Calculated properties

Q: What does rev-vdW-DF2 give for SiBr on the Si-terminated tetragonal MoSi2(112) surface at an initial O coverage of 12.1 atoms/nm² (1.24 nm² surface supercell) (remark: this method missed its lab check on clean surfaces; the surface itself rearranges; the layer has a lower arrangement that the search missed; may include a further rebuilding of the surface)?
A: The formation energy relative to SiH4(g), HBr(g) and H2(g) is -0.35 eV and the adsorption energy difference from the bare surface (positive if weaker) is 0.82 eV.

Q: What does r²SCAN+rVV10 give for the reaction Hf* + 4 F* + 3 CH4(g) → Hf vacancy + HfF(CH3)3(g) + 3 HF(g) at a top Hf atom (originally bonded to 6 F) on amorphous HfOF2 (a-HfOF2) (surface unit cell of 1.39 nm²) (remark: this method missed its lab check on which materials etch; one site of one small amorphous model)?
A: The overall energy of reaction per atom etched is 10.19 eV.

Task: estimate the ωB97X-D3(BJ) result for gaseous Sb(CF3)3 (name: tris(trifluoromethyl)antimony).
Answer: charge on the Sb atom from Hirshfeld population analysis (HPA) 0.33 e and Hirshfeld charge on each trifluoromethyl ligand -0.11 e

Task: estimate the RPBE + defect scattering theory result for off-center F_Al in tetragonal Al3Nb in I4/mmm (2b sublattice of Al, Strukturbericht D0_22) (remark: not checked against measurements; only the initial slope, as a whole at.% may add far less).
Answer: direction-averaged residual resistivity per atomic percent in the dilute limit 213 μΩ cm per at.%